First-principles data

initially bare TiN(100), then modified (N replaced by O: 2.8 per nm²), recoil ejection of TiO from the surface, kick along the outward normal to the group TiO as a whole with ligands that it shared with its neighbours, which has 3 Ti-N, 1 Ti-O and 4 O-Ti bonds to the surface and whose Ti lies 0.22 Å below the highest atom, 0.71 nm² cell at 0 K, one trajectory after a recoil of 11.07 eV
functional: r2SCAN molecular dynamics
magnetic moment within the TiO's atomic spheres (at 9.24 fs): 0.77 μB
magnetic moment within the TiO's atomic spheres (at 19.42 fs): 1.13 μB
magnetic moment within the TiO's atomic spheres (at 30.68 fs): 1.35 μB
magnetic moment within the TiO's atomic spheres (at 43.76 fs): 1.22 μB
magnetic moment within the TiO's atomic spheres (at 59.07 fs): 1.22 μB
magnetic moment within the TiO's atomic spheres (at 78.57 fs): 1.46 μB